Computed values

compound; space group; system; theory; remark; result; observed
Mn; P63/mmc, #194; (0001) surface, 4.0 Å thick; HSE; -; vacuum work function 4.69 eV; Mn (I-43m): work function = 3.83 eV (recommended value)
Pb4Sn2STe5; P3m1, #156; substitutional I impurity at the Te site (I_{Te}) (site 3 of 5), substitution level 1/20; r²SCAN; doubtful; substitution energy E_sub 0.14 eV; -
Au2Ag; Cmcm, #63; (1 0 0) surface, 8.2 Å thick; WC; -; computed E_g 0.00 eV; -
SrCaMnSe3; Cmcm, #63; -; PBE0; not the ground state; "computed max. energy gap near E_F 3.177 eV; computed E_LUMO − E_HOMO 3.177 eV; largest single-site spin moment (m_max) 4.421 μ_B"; -
AuCu3Al2; C2/c, #15; substitutional Hg impurity at the Au site (Hg_{Au}), substitution level 1/8; r²SCAN; -; D(E) averaged from about 0.4 eV below to about 0.4 eV above E_F 0.217 states/eV per atom; -
Y4Zn3Sn; R-3m, #166; (10-10) surface, 4.4 Å thick; PET-OMAD-S (machine-learned potential); -; surface formation energy 1.10 J/m2; -
RhTeBr; P3m1, #156; 2D slab, 4-layer; r2SCAN+D3(BJ); -; cleavage energy 0.42 J/m2; -
La2Rh3Al; R-3m, #166; neutral Rh on the La site (Rh_{La}), supercell size: 24 atoms; GGA-PBEsol; -; D(E) averaged from about 0.4 eV below to about 0.4 eV above E_F 0.521 states/eV per atom; -
Pt2CuAl; I4/mmm, #139; (1 0 0) surface, 8.0 Å thick; optB88-vdW; -; vacuum work function 5.18 eV; -
V5GaB2; I4/mcm, #140; neutral B monovacancy (v_{B}), supercell size: 32 atoms; r2SCAN+SOC; -; D(E) averaged from about 0.4 eV below to about 0.4 eV above E_F 0.668 states/eV per atom; -
CdTaNbO6; Cm, #8; -; HSE; doubtful: it includes the strain energy of another functional's geometry; mixing enthalpy with respect to C2/m CdTa2O6 and C2/m CdNb2O6 -0.284 meV per atom; -
Ti2NAs; R3m; (11-20) surface, 9.4 Å film; r²SCAN; -; "mean NN distance 2.143 Å; film thickness measured between the outermost atomic centers 8.883 Å; minimum nearest-neighbour distance 1.936 Å"; -